When KSmSe2 (space group R-3m, no. 166) (under uniaxial strain of +2% in the [11-20] direction) is calculated with v2-sregTM (remark: doubtful: the differences between the cells may be largely numerical noise or rounding), the magnetic moment per atom is 1.25 μ_B/atom.
When Ru7Ir (space group P4/mmm, no. 123) is calculated with LDA, the magnetic moment per atom is 0.33 μ_B/atom.
We ran PBEsol on VFeAu4 (space group Cmmm, no. 65) (remark: doubtful) and found that its magnetic moment per atom is 0.00 μ_B/atom.
We ran optPBE-vdW on Hf2Cr3Fe (space group R-3m) and found that its magnetic moment per atom is 0.08 μ_B/atom.
When Cd4MnS4Se (space group I-4, no. 82) (FM ordering) is calculated with N12, the magnetic moment per atom is 0.50 μ_B/atom.
When Mn4PdFe (space group Amm2, no. 38) is calculated with BLYP (remark: doubtful), the magnetic moment per atom is 0.24 μ_B/atom.
We ran r²SCAN on SrNi3O4 (space group P4/mmm, no. 123) and found that its magnetic moment per atom is 0.30 μ_B/atom.
When LuFeSi (space group Cmcm, no. 63) is calculated with HSE06 (remark: doubtful: it relaxed to a cell whose proportions differ from the given one's by over 8%), the magnetic moment per atom is 0.81 μ_B/atom.
When CuCr5Se8 (space group F-43m) (-2.4% biaxial strain in the (001) plane) is calculated with HSE06, the magnetic moment per atom is 1.07 μ_B/atom.
We ran N12 on Y2Ir2Co (space group Immm, no. 71) (10 GPa) and found that its magnetic moment per atom is 0.15 μ_B/atom.
When Mn3CuAl4 (space group Pmmm) (+2.4% biaxial strain in the (001) plane) is calculated with MS-B86bl, the magnetic moment per atom is 0.93 μ_B/atom.
When Mo6MnFeAl4C4 (space group Cm, no. 8) (under uniaxial strain of +0.8% in the [010] direction) is calculated with PBEsol, the magnetic moment per atom is 0.14 μ_B/atom.